Computed values

## orthorhombic CuRhFe$_{2}$ [Cmmm, #65]
DFT-r2SCAN results
volume: 12.7 Å³/atom